Computed values

* amorphous Ti80Sr13Zr7 oxide: r2SCAN with HSE06's shift (remark: a learned potential made the glass) calculated E$_g$ (Tauc) 4.09 eV, n at 633 nm 2.292
* Ta$_2$O$_5$-Y$_2$O$_3$ glass (molar ratio 62:38): r2SCAN with HSE06's shift (remark: a learned potential made the glass) calculated E$_g$ (Tauc) 4.96 eV, n at 633 nm 2.060
* ZrO$_2$-Al$_2$O$_3$-SiO$_2$ glass (molar ratio 71.6:13.6:14.8): DFT-r2SCAN (remark: a learned potential made the glass) dielectric constant κ (static) 17.2
* amorphous Hf50Mg50 oxide: r2SCAN+rVV10 (remark: a learned potential made the glass) density (d) 6.984 g/cm^3, elastic modulus (E) 134 GPa, average cation coordination number 5.54, average distance between bonded atoms 2.067 angstrom, formation energy per atom -3.39 eV/atom